Calculated properties

r2SCAN + T-matrix and Boltzmann transport predicts that Co on Ga's site in β-Ga2O3 (C2/m) (octahedral Ga site, neutral, 1e20 defects/cm³) (remark: this method missed its lab check) has a defect contribution to the mean phonon scattering rate at 1.5 THz of 0.31 ns⁻¹, a defect contribution to the mean phonon scattering rate at 2 THz of 1.1 ns⁻¹, a defect contribution to the mean phonon scattering rate at 3 THz of 4.4 ns⁻¹, a defect contribution to the mean phonon scattering rate at 4 THz of 21 ns⁻¹ and a defect contribution to the mean phonon scattering rate at 6 THz of 49 ns⁻¹.